First-principles data

- diamond cubic Si, Si–Ge complex (Si(i)–Ge(Si)), spin-polarized, total moment 0 μB at charge state +2 and 1 μB at charge state +1: r2SCAN meta-GGA (remark: one charge is never the lowest (negative U); such values missed their lab check) E_rel (q = +2, from the q = +1 geometry) 0.35 eV, Huang–Rhys factor in charge state +2, starting from the geometry of charge state +1 17, ħω_eff, charge state q = +2, along the +2/+1 configuration coordinate 20 meV, ħω_eff, charge state q = +1, along the +2/+1 configuration coordinate 17 meV
- monoclinic HfO2, H–W complex (H(i)–W(Hf)), spin-polarized, total moment 1 μB at charge state 0 and 2 μB at charge state -1: r2SCAN meta-GGA (remark: such values missed their lab check) E_rel (q = 0, from the q = -1 geometry) 1.27 eV, Huang–Rhys factor in charge state 0, starting from the geometry of charge state -1 34, ħω_eff, charge state q = 0, along the 0/-1 configuration coordinate 33 meV, ħω_eff, charge state q = -1, along the 0/-1 configuration coordinate 26 meV
- wurtzite GaN (P63mc, #186), Zn–Mg complex (Zn(Ga)–Mg(Ga)), spin-polarized, total moment 2 μB at charge state 0 and 1 μB at charge state -1: DD-r²SCAN (remark: from an extrapolated curve; such values missed their lab check) E_rel (q = 0, from the q = -1 geometry) 0.18 eV, Huang–Rhys factor in charge state 0, starting from the geometry of charge state -1 3.4
- 4H-SiC (P63mc, #186), N–N complex (N(i)–N(C)), quasi-cubic (k) C site, total magnetic moment 1 μB for q = +1 and 0 μB for q = 0, metastable configuration for q = 0: DD-r²SCAN (remark: it has rearranged away from the named sites; such values missed their lab check) E_rel (q = +1, from the q = 0 geometry) 1.26 eV, Huang–Rhys factor in charge state +1, starting from the geometry of charge state 0 24, ħω_eff, charge state q = +1, along the +1/0 configuration coordinate 50 meV, E_rel (q = 0, from the q = +1 geometry) 1.02 eV, Huang–Rhys factor in charge state 0, starting from the geometry of charge state +1 17, ħω_eff, charge state q = 0, along the +1/0 configuration coordinate 57 meV